DFT results

crystal & system & method & remark & result \\
\hline
amorphous SiO2 terminated by -OSi(CH₃)₃ at 2.1 nm⁻² and -OH at 2.1 nm⁻² & etch step (*O)3Si(OSi(CH3)3) + HCl(g) → (*O)2SiCl(OSi(CH3)3) + *OH (HCl breaking the Si-O back bond), Si site with initial Si-O bond lengths of 1.59, 1.61, 1.65 and 1.65 Å, cleavage of the 1.65 Å bond, 1.45 nm² surface cell & r2SCAN+rVV10 & one patch of a glass that a learned potential made; one site of one small amorphous model; charges from the smooth valence density & total Bader charge of the atoms that came from the gas (at the transition state) -0.04 e; total Bader charge of the atoms that came from the gas (with the products adsorbed) -0.10 e \\
clean (0001)-oriented β-Si3N4 surface & etch step *NH + HCl(g) → Cl (on 1 Si) + *NH-H (HCl splitting its H-Cl bond; once the site has reacted with 1 HCl), cell area 1.50 nm² & r2SCAN+rVV10 & the surface is metastable, as it has a lower form; charges from the smooth valence density & total Bader charge of the atoms that came from the gas (with the products adsorbed) -0.24 e \\